crystal  symmetry  theory  remark  ΔE relative to P6322 [meV/atom]
alpha-quartz SiO2  P3221  PBE+D3(BJ)  doubtful: it includes the strain energy of another functional's geometry  -21.81